Computed values

At the MS-B86bl level, monoclinic Hg₂Zn₂Se₃S (space group C2) (remark: doubtful: it includes the strain energy of another functional's geometry) shows a mixing enthalpy with respect to I-42d HgZnS₂ and I-42d HgZnSe₂ of 3.312 meV atom⁻¹.

According to MS-B86bl, monoclinic Hg₂Zn₂SeS₃ (space group C2) (remark: doubtful: it includes the strain energy of another functional's geometry) has a mixing enthalpy with respect to I-42d HgZnS₂ and I-42d HgZnSe₂ of 3.281 meV atom⁻¹.